Computed values

Q: What does G0W0 from r2SCAN (with r2SCAN's spin-orbit coupling added) give for BaS3Ti (space group #33)?
A: The theoretical smallest direct gap from G0W0 with spin-orbit coupling is 1.41 eV and the theoretical difference between the direct and fundamental band gaps (G0W0+SOC) is 0.00 eV.

Task: estimate the G0W0 from r2SCAN (with r2SCAN's spin-orbit coupling added) result for As2Te3 (space group #173).
Answer: theoretical smallest direct gap from G0W0 with spin-orbit coupling 1.36 eV and theoretical difference between the direct and fundamental band gaps (G0W0+SOC) 0.00 eV

Task: estimate the G0W0 from r2SCAN result for O5V2 (space group #12).
Answer: theoretical smallest direct gap from G0W0 with spin-orbit coupling 2.93 eV and theoretical difference between the direct and fundamental band gaps (G0W0+SOC) 0.00 eV

Q: What does G0W0 from r2SCAN (with r2SCAN's spin-orbit coupling added) give for HgRb2SnTe4 (space group #121)?
A: The theoretical smallest direct gap from G0W0 with spin-orbit coupling is 1.80 eV and the theoretical difference between the direct and fundamental band gaps (G0W0+SOC) is 0.41 eV.

Q: What does G0W0 from r2SCAN (with r2SCAN's spin-orbit coupling added) give for BiO4V (space group #14)?
A: The theoretical smallest direct gap from G0W0 with spin-orbit coupling is 3.13 eV and the theoretical difference between the direct and fundamental band gaps (G0W0+SOC) is 0.00 eV.

Task: estimate the G0W0 from r2SCAN (with r2SCAN's spin-orbit coupling added) result for cubic Cs3Sb (space group #225).
Answer: theoretical smallest direct gap from G0W0 with spin-orbit coupling 2.05 eV and theoretical difference between the direct and fundamental band gaps (G0W0+SOC) 0.28 eV

Q: What does G0W0 from r2SCAN (with r2SCAN's spin-orbit coupling added) give for AsCaNa (space group #189)?
A: The theoretical smallest direct gap from G0W0 with spin-orbit coupling is 2.03 eV and the theoretical difference between the direct and fundamental band gaps (G0W0+SOC) is 0.00 eV.

Q: What does G0W0 from r2SCAN (with r2SCAN's spin-orbit coupling added) give for BiGaO3 (space group Pcca)?
A: The theoretical smallest direct gap from G0W0 with spin-orbit coupling is 3.38 eV and the theoretical difference between the direct and fundamental band gaps (G0W0+SOC) is 0.08 eV.

Task: estimate the G0W0 from r2SCAN (with r2SCAN's spin-orbit coupling added) result for AsSe2 (space group #4).
Answer: theoretical smallest direct gap from G0W0 with spin-orbit coupling 1.58 eV and theoretical difference between the direct and fundamental band gaps (G0W0+SOC) 0.05 eV

Task: estimate the G0W0 from r2SCAN (with r2SCAN's spin-orbit coupling added) result for LiSrLaAs2 (space group P63mc).
Answer: theoretical smallest direct gap from G0W0 with spin-orbit coupling 1.99 eV and theoretical difference between the direct and fundamental band gaps (G0W0+SOC) 0.77 eV

Task: estimate the G0W0 from r2SCAN result for LiN3Si2 (space group #60).
Answer: theoretical smallest direct gap from G0W0 with spin-orbit coupling 7.59 eV and theoretical difference between the direct and fundamental band gaps (G0W0+SOC) 0.35 eV

Task: estimate the G0W0 from r2SCAN (with r2SCAN's spin-orbit coupling added) result for RbS3Tl (space group #4).
Answer: theoretical smallest direct gap from G0W0 with spin-orbit coupling 2.25 eV and theoretical difference between the direct and fundamental band gaps (G0W0+SOC) 0.10 eV